Computed values

1. gaseous TiClI, name: chloroiodotitanium: r²SCAN-D4//ωB97X-D3(BJ) (remark: not checked against measurements) adiabatic ionization energy 7.76 eV
2. pristine NiAl (110) facet, reacted SF6 (split into F3S (on Ni) and 3 × F (on Al)), 1.08 nm⁻² coverage: r²SCAN on r²SCAN+rVV10 geometries (remark: other products may be lower) work function with the adsorbate 5.29 eV
3. InAs (F-43m) with Zn on 6.25% of the In sites (1.1×10²¹ cm⁻³), periodic array of neutral dopants, at the undoped r2SCAN+rVV10 lattice, no spin-orbit coupling: TASK on r²SCAN geometries (remark: not checked against measurements) dopant scattering potential for holes (rms matrix element times cell volume, between states 0.73 Å⁻¹ apart and 0.26 eV from the band edge) 42 eV Å³
4. monoclinic zirconium(IV) oxide, Cl at the O position adjacent to interstitial O, most stable configuration of each charge state: DD-r²SCAN (remark: the supercell may bias an open shell's anisotropy; not checked against measurements) slope of the formation energy with tensile biaxial strain in the (001) plane (charge -2, Fermi level at the valence band top) -151 meV/%, slope of the formation energy with tensile strain under uniaxial stress along [100] (charge -2, Fermi level at the valence band top) -82 meV/%